r²SCAN gives CaYAlO4 (No. 63) a calculated bandgap energy of 3.89 eV.